Relaxed structures from a DFT study of the aqueous cleavage of the In-As bond of In(OH)2(H2O)-AsH2 (a cluster model of InAs) by acid hydrolysis with H3O⁺; no further explicit waters, hydrolysis

They can include metastable forms and fragments. Learned potentials proposed many of the starting structures.

The reactants' complex (1 As, 9 H, 1 In and 4 O atoms, charge +1, singlet), relaxed in B3LYP-D4 in a continuum of water:
15
pbc="F F F"
O 1.278 0.677 -0.876
In 0.056 -0.188 0.815
O -1.654 0.834 0.261
O -0.459 -1.812 -0.701
As 1.464 -0.838 2.871
O -0.653 2.236 -1.795
H 0.686 1.33 -1.359
H -2.015 1.331 1.011
H 0.178 -2.548 -0.72
H -1.328 -2.223 -0.551
H 2.22 -1.865 2.03
H 0.412 -1.86 3.295
H 2.059 1.173 -0.579
H -1.188 1.8 -1.074
H -1.058 1.953 -2.629

The products' complex (1 As, 9 H, 1 In and 4 O atoms, charge +1, singlet), relaxed in B3LYP-D4 in a continuum of water:
15
pbc="F F F"
O -0.372 -1.029 -1.413
In 1.501 -0.164 -0.604
O 1.254 1.836 -0.58
O 0.866 -0.637 1.444
As -2.167 0.745 1.378
O 2.804 -1.592 -1.165
H -0.439 -1.036 -2.384
H 1.853 2.249 -1.223
H 0.852 -1.587 1.656
H -0.053 -0.301 1.607
H -2.787 0.717 -0.011
H -3.451 0.348 2.089
H -2.371 2.239 1.568
H 3.686 -1.202 -1.274
H -1.177 -0.585 -1.088

An intermediate (1 As, 9 H, 1 In and 4 O atoms, charge +1, singlet), relaxed in B3LYP-D4 in a continuum of water:
15
pbc="F F F"
O -0.8 -0.501 -1.698
In -0.426 0.655 -0.03
O -0.227 2.625 -0.532
O 1.691 -0.013 0.185
As -1.546 -0.052 2.22
O 1.644 -1.611 -1.914
H -1.529 -1.117 -1.525
H -0.385 3.178 0.249
H 2.331 0.717 0.143
H 1.879 -0.614 -0.601
H -0.982 -1.306 2.808
H -3.014 -0.316 2.104
H 2.095 -1.31 -2.717
H 0.701 -1.3 -2.002
H -1.432 0.965 3.31

An intermediate (1 As, 9 H, 1 In and 4 O atoms, charge +1, singlet), relaxed in B3LYP-D4 in a continuum of water:
15
pbc="F F F"
O 0.956 -1.019 -1.843
In -0.259 -0.194 -0.405
O -0.583 -2.356 0.454
O 0.06 2.005 -1.213
As 0.753 0.572 1.907
O -2.27 -0.064 -0.801
H 1.308 -0.313 -2.406
H 0.236 -2.875 0.518
H 0.994 2.268 -1.276
H -0.303 2.137 -2.105
H 1.628 -0.441 2.579
H -0.253 0.917 2.961
H 1.619 1.791 1.838
H -2.705 0.46 -0.111
H -1.181 -2.889 -0.096

An intermediate (1 As, 9 H, 1 In and 4 O atoms, charge +1, singlet), relaxed in B3LYP-D4 in a continuum of water:
15
pbc="F F F"
O 0.95 -0.978 -1.833
In -0.271 -0.225 -0.358
O -0.596 -2.39 0.448
O -0.119 1.996 -1.135
As 0.833 0.528 1.921
O -2.315 -0.172 -0.575
H 1.367 -0.242 -2.306
H 0.227 -2.895 0.555
H 0.787 2.349 -1.119
H -0.418 2.101 -2.054
H 1.411 -0.582 2.745
H -0.086 1.225 2.876
H 1.975 1.487 1.783
H -2.59 0.727 -0.81
H -1.154 -2.93 -0.138

The reactants' complex (1 As, 9 H, 1 In and 4 O atoms, charge +1, singlet), relaxed in B3LYP-D4 in a continuum of water:
15
pbc="F F F"
O 1.629 1.02 -1.619
In 0.313 -0.173 -0.018
O -1.039 1.618 -0.501
O -0.102 -1.414 -1.606
As 1.753 0.284 2.075
O -1.768 -0.834 0.987
H 2.562 1.101 -1.358
H -1.987 1.403 -0.512
H -0.727 -2.099 -1.324
H -0.85 2.032 -1.36
H 1.893 -1.211 2.354
H 0.505 0.398 2.948
H 1.643 0.591 -2.491
H -2.188 -1.579 0.526
H -1.637 -1.139 1.901
